Calculated properties

We ran WC on Y₂CoIr₂Rh in C2/m, #12 (remark: doubtful: it includes the strain energy of another functional's geometry) and found that its ΔH_mix relative to Y₂Ir₃Rh (R-3m) and Y₂Co₃Rh (R-3m) is -33.20 meV per atom.